r²SCAN predicts that RbNdZnSe3 [Cmcm] has an E_f of -1.62 eV/atom.
r²SCAN gives a (102)-oriented surface of CeZnSbO [P4/nmm] (remark: on (102), N next to Ce, H to O) a dissociation barrier of adsorbed NH3 (r2SCAN) of 1.01 eV, an Ea(NH3(g) dissociative adsorption, r2SCAN) of 0.23 eV, an E_ads(dissociated NH3, adjacent fragments, r2SCAN) of 0.12 eV and a TS energy for NH3 bond scission calculated with the r2SCAN meta-GGA of 0.234 eV.